First-principles data

HfMoCN (space group P31m) was studied in AM05, where its density of states within about 0.4 eV of the Fermi energy equals 0.431 states/eV per atom.